First-principles data

(N2)_i in low-density a-InGaZnO4 (ρ = 5.24 g cm⁻³) was studied in HSE06 (relaxed in HSE06) (remark: a learned potential made the glass; not checked against measurements; a lower hop is often missed; one hop doesn't show how mobile it is; the sites that gave a value needn't be typical), where its spread (1σ) over sites adjacent to voids in the lowest barrier for an elementary N2 diffusion step at charge 0 equals 1.39 eV.